| Formula | Theory | Remark | Theoretical Tauc band gap [eV] |
|---|---|---|---|
| amorphous As30Te56Se14 | r²SCAN with HSE06's shift | a learned potential made the glass; this method failed a lab check: Tauc gap, between like materials | 0.651 |